We ran ωB97M-V/SMD//B3LYP-D4 on the aqueous reaction HF + SiHF2(GeH3) → SiHF3 + GeH4 (undissociated molecules at 1 mol/L in pure water, no explicit solvent) (remark: checked against only a few measurements; the continuum hydrates HF too weakly) and found that its Δ$_r$G(25 °C) is -138.0 kJ mol⁻¹ and its electronic reaction energy is -131.9 kJ mol⁻¹. When Mn at the bcc Mo Σ19 (116)[1$\bar{1}$0] symmetric tilt boundary (most stable interstitial site, one solute atom per 0.61 nm²) is calculated with DFT (r2SCAN) (remark: this method missed its lab check), the segregation energy from substitutional solution in bulk molybdenum (negative when the solute is bound) is 0.04 eV. We ran DFT (r2SCAN) on an interstitial O2 molecule in amorphous In-Ga-Zn oxide (In:Ga:Zn = 4:1:1) (charge 0, as a triplet O2 molecule, with O bonded to In at 2.49 Å, and O bonded to no metal) (remark: a learned potential made the glass) and found that its oxygen–oxygen bond length is 1.222 Å, its harmonic wavenumber of the highest localised defect vibration (host immobilised) is 1443 cm⁻¹ and its average Bader charge of those O atoms is -0.12 e. We ran PBEsol on r²SCAN geometries on a knocked-on oxygen atom in magnesium monoxide (space group Fm$\bar{3}$m) (bonded to 6 Mg, 184-atom cell at 0 K, kicked along [-0.24 -0.73 1], 37° from pointing at a bonded neighbour, on a line that passes 0.7 Å from the O atom 2.9 Å ahead, one trajectory after a recoil of 24.8 eV) (remark: not checked against measurements) and found that its highest potential energy of any trajectory frame, referenced to the ideal crystal is 18.16 eV. When an O atom (bonded to 1 In, 1 Ga and 1 Zn; 3.16 Å from the defect) at interstitial H (charge -1; as a hydroxyl; nearest metals In at 2.6 Å, In at 2.6 Å, In at 2.8 Å, Zn at 3.1 Å and In at 3.2 Å) in amorphous mixed oxide of indium, gallium and zinc in the atomic proportions 2:2:1 is calculated with DFT (r2SCAN) (remark: not checked against measurements; a learned potential made the glass; metals trap two of the electrons, and in HSE06 such forms are almost never as stable as charge +1; includes a lasting rearrangement of the glass; without the cell's charged background, about 0.2 eV higher per unit of positive charge; with the core hole its sign may differ), the initial-state O 1s core-level shift (CLS) from the mean O binding energy in the defect-free film is -0.82 eV and the O 1s BE shift (initial state only, same atom, defective minus pristine) is 0.04 eV. We ran ωB97M-V//ωB97X-D3(BJ) on the gas-phase ion-pair formation e⁻ + MoCpH(CO) → MoCpH⁻ + CO⁺ + e⁻ (remark: not checked against measurements) and found that its thermochemical threshold at 0 K is 15.05 eV. When Cl in place of one Ni atom 5.2 Å below the ferromagnetic Ni(100) surface is calculated with RPBE on rescaled rev-vdW-DF2 geometries (remark: the same calculation in rev-vdW-DF2 missed its lab check on pure metals), the substitutional defect formation energy E$_f$ (Cl source: gaseous HCl − ½ H$_2$, Ni sink: ferromagnetic solid Ni) is 3.40 eV. We ran ωB97M-V/SMD//B3LYP-D4 on the aqueous cleavage of the Si-Ge bond of Si(GeH3)(OH)2-GeH3 (a cluster model of SiGe) by water (helped by H3PO4) (3 further explicit waters, etchant at 1 mol/L, associative path) (remark: this method missed its lab check; ωB97M-V's barriers for Ge and SiGe are far above those from measured etch rates) and found that its gas-phase electronic term ΔE‡_gas of the Gibbs energy of activation at 25 °C is 2.5 kJ mol⁻¹, its continuum solvation component of the Gibbs free energy barrier at 25 °C is 19.3 kJ mol⁻¹, its ΔZPVE term in ΔG‡ (25 °C) is 4.2 kJ mol⁻¹, its ΔH$_{therm}$ contribution to ΔG‡(25 °C) is -3.4 kJ mol⁻¹ and its activation entropy term −TΔS‡ at 25 °C is 63.4 kJ mol⁻¹. When gaseous VI3 (name: vanadium triiodide) is calculated with CCSD(T)//ωB97X-D3(BJ) (remark: not checked against measurements), the EA_adiab is 3.29 eV. We ran r²SCAN-D4//ωB97X-D3(BJ) on the formation of the ZnI⁺/H⁻ ion pair in electron collisions with free ZnHI molecules (remark: not checked against measurements) and found that its thermochemical threshold at 0 K is 11.01 eV. We ran CCSD(T)//ωB97X-D3(BJ) on the gas-phase ion-pair formation e⁻ + Si(O)MeF → Si(O)Me⁺ + F⁻ + e⁻ (remark: not checked against measurements) and found that its thermochemical threshold at 0 K is 11.24 eV. When interstitial N next to interstitial N in 4H-SiC (space group P63mc) (4H polytype, charge -2, Cs symmetry, local vibrational mode: the 6th highest of 6 found about its light atoms, in a phonon gap) is calculated with DFT (r2SCAN) (remark: its lab check passed, but had no case like this; further local modes may be missing), the harmonic vibrational wavenumber is 693 cm⁻¹ and the harmonic wavenumber ν̃ with both of the defect's nitrogen-14 atoms replaced by nitrogen-15 is 688 cm⁻¹. When the surface reaction Al(N(CH$_3$)$_2$)Cl$_2$(ads) → Al(N(CH$_3$)$_2$)Cl(ads) + Cl(ads) on aluminum-terminated RuAl(100) is calculated with rev-vdW-DF2 (remark: this method missed its lab check), the reaction barrier measured from the adsorbed reactant is 0.57 eV and the transition-state energy referenced to the vapour-phase reactant is -2.33 eV. We ran ωB97M-V//ωB97X-D3(BJ) on the gas-phase dissociative ionization e⁻ + Te(OH)(OMe) → Te(OH) + OCH3⁺ (rearranged) + 2 e⁻ (remark: not checked against measurements) and found that its thermochemical threshold at 0 K is 9.46 eV. We ran DFT (r2SCAN) on a Ga atom (bonded to 4 O at 1.85 to 1.87 Å) in amorphous form of Ga$_2$O$_3$ (defect-free, quenched sample 1) (remark: such values missed their lab check; a learned potential made the glass; the sign means little, as η is near 1) and found that its ⁷¹Ga quadrupole coupling C_Q (eQV_zz/h) is 19.8 MHz and its EFG tensor asymmetry is 0.92. When Si_Zn at the 180° domain wall parallel to (21$\bar{3}$0) in hexagonal wurtzite ZnO (an IDB* with a kink every 2½ cells, whose step moves those kinks, charge +2, one defect per 89 Å² of wall) is calculated with LDA on r²SCAN+rVV10 geometries (remark: not checked against measurements; uncorrected for its images' field, which can attract the wall), the domain-wall binding energy of the defect (positive = bound) is 0.188 eV and the abs(ΔE) between the two domains is 0.001 eV. When N2 adsorbed on Al/Ir-terminated IrAl(110) is calculated with r²SCAN+rVV10//rev-vdW-DF2 (remark: the same calculation in rev-vdW-DF2 missed its lab check), the E$_{ad}$ (negative = bound) is -0.71 eV and the formation energy with NH$_3$(g) and H$_2$(g) as reference states is 1.28 eV. When the isolated neutral Ca–Co diatomic system (lowest electronic state found, spin-unrestricted) is calculated with scalar-relativistic r²SCAN, the net number of unpaired spins at a separation of 0.5 Å is 1, the net number of unpaired spins at a separation of 0.6 Å is 1, the net number of unpaired spins at a separation of 0.7 Å is 1, the net number of unpaired spins at a separation of 0.8 Å is 1, the net number of unpaired spins at a separation of 0.9 Å is 1 and the net number of unpaired spins at a separation of 1 Å is 1. We ran a collision-limit estimate on ωB97M(2)//PBE0-D3(BJ) on the gas-phase reaction Zr(NH2)3(NMe2) → Zr(NH2)3 + NMe2 (remark: not checked against measurements) and found that its log10 of an upper bound on the high-pressure rate constant in s⁻¹ at 200 °C is -21.6, its log10 of an upper bound on the high-pressure rate constant in s⁻¹ at 300 °C is -14.6 and its log10 of an upper bound on the high-pressure rate constant in s⁻¹ at 400 °C is -9.6. We ran DD-PBE0 on HSE06 geometries on a rhodium interstitial defect in elemental silicon (charge 0, spin 1/2, about C2v symmetry, nucleus: Rh with 10 Si at 2.41 to 2.89 Å, part of the defect and with the most spin) (remark: transition-metal guests' couplings missed their lab check; sensitive to the k-mesh; the orbital term is left out, and may be large) and found that its isotropic ¹⁰³Rh hyperfine coupling a is 22.2 MHz and its axial ¹⁰³Rh hyperfine coupling b (A∥ = a + 2b) is 11.2 MHz. We ran r²SCAN+rVV10 on Si$_2$H$_6$ on clean amorphous InGaZnO$_4$ (coverage 0.86 per nm², intact) (remark: one small patch, and a learned potential made the glass; at best metastable, as a reacted form is lower in r2SCAN+rVV10) and found that its E$_{def}$,surf is 0.05 eV, its deformation energy of the adsorbate is 0.08 eV, its interaction energy of the deformed adsorbate and surface is -1.08 eV and its ΔE$_c$,nl on adsorption (nonlocal dispersion term) is -0.36 eV. When the CF$_3$C(O)O adsorbate on Ir(211) is calculated with optB88-vdW//rev-vdW-DF2 (remark: the same calculation in rev-vdW-DF2 missed its lab check), the formation energy referenced to gas-phase H$_2$O, CH$_4$, HF and H$_2$ is 2.90 eV. We ran r²SCAN on HSE06 geometries on arsenic incorporated on the nitrogen sublattice in aluminium nitride (charge +3, spin 1/2, about C1 symmetry, nucleus: As with 1 N at 1.97 Å and 4 Al at 2.28 to 2.53 Å, part of the defect and with the most spin) and found that its quadrupole coupling constant e²qQ/h of ⁷⁵As is -365 MHz and its site spin magnetisation (Voronoi-cell integration) is 0.482 electrons. We ran rev-vdW-DF2 on an adatom of S on free-standing monolayer 2H-WS2 (remark: such values missed their lab check) and found that its (0/-1) acceptor level above the valence band is 2.23 eV, its (0/-1) acceptor level below the conduction band is -0.36 eV and its ε(0/-1) vs. vacuum is -3.70 eV.